First-principles data

Formula; Case; Theory; Nearest-neighbour Ir–F distance, charge state -3 [Å]; Distance of the Ir atom from the lattice site, charge -3 [Å]; Nearest-neighbour Ir–F distance, charge state -4 [Å]; Distance of the Ir atom from the lattice site, charge -4 [Å]
rutile MgF2; Ir_Mg center; DD-RSH-CAM; 2.04; 1.00; 2.43; 1.82